| compound | symmetry | system | theory | remark | result |
|---|---|---|---|---|---|
| tungsten disilicide | No. 139 | tungsten-on-silicon-site plus silicon monovacancy pair | PBEsol + transition-state theory with r2SCAN vibrations | the same calculation in r2SCAN missed its lab check on diffusion in compounds | log₁₀(D_d / cm² s⁻¹) of the defect itself at 300 °C, perpendicular to the c axis -13.2 |
| the Si vacancy on Si-terminated ThSi2-type LaSi2(101) | - | top atoms shifted to the lowest form found in the cut's own cell | r2SCAN + transition-state theory with r2SCAN vibrations | this method missed its lab check on pure metals' adatoms; a lower path may exist; this form of the face wouldn't be stable in equilibrium | log10 of the in-plane defect diffusivity perpendicular to [010] in cm²/s at 300 °C -15.9 |